Computed values

## α-quartz silica
LDA results
energy relative to the C2/c structure: -15.17 meV/atom

## ilmenite-type magnesium metagermanate (space group R3̄, #148)
MACE-MPA-0 (machine-learned potential) results
energy relative to the C2/c structure: 21.48 meV/atom

## LiNbO3-type lithium tantalate, starting from the monoclinic Cc structure
PBEsol results
remark: doubtful: it includes the strain energy of another functional's geometry
energy relative to the C2/c structure: -56.28 meV/atom

## Hf₂N₂O (space group C2/m, #12)
r2SCAN results
energy relative to the C2/c structure: 4.84 meV/atom

## NaSi (sodium silicide) (space group Pm3̄m, #221)
PET-MAD-S 1.6 (machine-learned potential) results
energy relative to the C2/c structure: 537.7 meV/atom

## alpha-antimony tetroxide
PBEsol results
energy relative to the C2/c structure: 0.34 meV/atom

## TiO₂ (titanium dioxide) (space group P3₂21, #154)
PBE results
remark: doubtful: it includes the strain energy of another functional's geometry
energy relative to the C2/c structure: -10.24 meV/atom

## alpha-cristobalite germanium dioxide
PBEsol results
energy relative to the C2/c structure: -29.45 meV/atom